Computed values

According to ωB97M-V with measured sublimation enthalpies, the reaction Mo((CH3)3CN)2(N(CH3)2)2(g) + NH3(g) → Mo(s) + 5 CH3NCH2(g) + 2 CH4(g) (remark: this method missed its lab check) has an enthalpy change of the reaction at 298 K of 3.28 eV.

According to ωB97M(2) with measured sublimation enthalpies, the reaction Ru(Me-amd)2(CO)2(g) + 4 NH3(g) → Ru(s) + 8 HCN(g) + 2 CO(g) + 11 H2(g) (Me-amd: N,N'-dimethylacetamidinate) (remark: the same calculation in ωB97M-V missed its lab check) has an enthalpy change of the reaction at 298 K of 14.01 eV.